Computed values

[PET-OMAD-S (machine-learned potential)] monoclinic Sr3YSi4 (strontium yttrium silicide) in Cm, #8: formation energy per atom = -0.6 eV atom⁻¹
[DFT-HSE06] orthorhombic Mg2Hg2Te3Se in Fmm2, #42: formation energy per atom = -0.7 eV atom⁻¹
[vdW-DF-cx] trigonal HfPd2O6 (hafnium palladium oxide) in P-31m, #162: formation energy per atom = -1.5 eV atom⁻¹
[OFR2] orthorhombic Ru2B (ruthenium boride) in Pnnm, #58: formation energy per atom = 0.0 eV atom⁻¹
[DFT-HSE06] orthorhombic Zn6S5Se in Pmm2, #25: formation energy per atom = -0.9 eV atom⁻¹
[DFT (LDA)] cubic NaAgLiRhH6 in F-43m, #216: formation energy per atom = -0.3 eV atom⁻¹
[DFT-PBEsol] orthorhombic intermetallic Co2SnPb3 in Fmm2, #42: formation energy per atom = 0.2 eV atom⁻¹
[DFT-r2SCAN] trigonal TiHfTaSe6 (titanium hafnium tantalum selenide) in P3m1, #156 (remark: doubtful: it includes the strain energy of another functional's geometry): formation energy per atom = -1.2 eV atom⁻¹